{"formula": "monoclinic Pd5B", "sg": "P21/c", "xc": "DFT-r2SCAN", "bulk modulus [GPa]": 173}
{"formula": "Tl2CdSe2", "sg": "Ibam", "xc": "HSE06+D3", "energy of formation [eV per atom]": -0.4}
{"formula": "hexagonal ThHf2Fe9", "sg": "P63/mmc", "xc": "r²SCAN with spin-orbit coupling, self-consistent", "self-consistent anisotropy constant K in r2SCAN [MJ/m³]": 3.39, "self-consistent anisotropy energy per magnetic atom in r2SCAN [meV]": 0.417}
{"formula": "Co7H", "sg": "R-3m", "xc": "DFT-r2SCAN", "lowest optical vibration at Γ [cm⁻¹]": 70, "highest vibration at Γ, without the longitudinal shift [cm⁻¹]": 960}
{"formula": "VO2F", "sg": "P1", "xc": "r²SCANh", "volume [Å³ per atom]": 11}
{"formula": "cubic Mn3Al2B", "sg": "P4132", "xc": "DFT-r2SCAN", "bulk modulus [GPa]": 86}
{"formula": "tetragonal Co8Si(100)", "sg": "I4/mmm", "xc": "DFT-r2SCAN", "surface energy [J/m²]": 2.4}
{"formula": "LuScAl2O6", "sg": "Pmc21", "xc": "DFT-r2SCAN", "bulk modulus [GPa]": 225}
{"formula": "CuGa2VN4", "sg": "I-42m", "xc": "DFT-r2SCAN", "energy of formation [eV per atom]": -0.5}
{"formula": "orthorhombic Cu2MnGeO4", "sg": "Pmn21", "case": "start: HSE06", "xc": "spin-polarised G0W0@HSE06", "margin from the conduction edge up to the lowest empty d level by G0W0 from HSE06 [eV]": 3.51}
{"formula": "SrNbO2", "sg": "I4/mmm", "xc": "DFT-r2SCAN", "volume [Å³ per atom]": 15}
{"formula": "orthorhombic CoPt2IrTe6", "sg": "Pmn21", "xc": "r²SCAN+rVV10", "net moment [μB per atom]": 0.0}
{"formula": "rhombohedral Ni2GaAlS5", "sg": "R3m", "xc": "r²SCAN+rVV10", "largest atomic moment [μB]": 0.52, "magnetisation [T]": 0.02, "size of the spin polarisation at Fermi level [%]": 10}
{"formula": "triclinic Mn4Al11(110)", "xc": "DFT-r2SCAN", "work function [eV]": 4.4}
{"formula": "rhombohedral Sr5Ca2Hf7(BO3)14", "sg": "R3", "xc": "PBE0", "calculated least direct gap [eV]": 7.87, "calculated band gap with spin-orbit coupling [eV]": 7.81, "density [g/cm³]": 5.14, "energy above competing phases [meV/atom]": 3}
{"formula": "rhombohedral ScZn2Ge3", "sg": "R-3m", "xc": "DFT-r2SCAN", "volume [Å³ per atom]": 19}